Simulation summary

Compound, System, Theory, Remark, "E_B(O 1s) (E_F = 0, calibrated to one experimental line) [eV]"
adsorbate-free Pt(111), "O atom (bonded to Ru) of intact adsorbed RuO4, coverage 0.94 per nm²", RPBE ΔSCF on r2SCAN+rVV10 geometries, "its lab check passed, but had no case like this; a charge-transfer final state, so the main line may lie higher", 529.20